DFT results

Within DFT-PBEsol, AgZnGaS3 (space group Cm, monoclinic) (+2% biaxial strain parallel to (001)) is found to have a mean electron mass of 0.14 electron masses.

α-nitrogen (N) was studied in DFT (LDA), where its mean electron mass equals 1.47 electron masses.

Within HLE17, CsBrF2 (space group R-3m, rhombohedral) is found to have a mean electron mass of 2.04 electron masses.

Within DFT-PBEsol, ordered NaIn0.5Ga0.5S2 (space group Amm2, orthorhombic) is found to have a mean electron mass of 0.23 electron masses.